PBEsol gives half-Heusler NiTiSi (remark: doubtful) a direction-averaged optical dielectric constant of 21.68. PBEsol predicts that the V_In^0 defect in AlGaInP3 in P3m1, No. 156 (24-atom host supercell, chemical potentials taken from the elemental phases) (remark: doubtful) has a formation enthalpy of 3.58 eV.